Task: estimate the r2SCAN+rVV10 result for Rb3LuBr6 in P21/c, #14.
Answer: net spin moment 0.00 μB/atom

Q: What does optB86b-vdW give for arsenic pentafluoride (AsF5) in P63/mmc, #194?
A: The net spin moment is 0.00 μB/atom.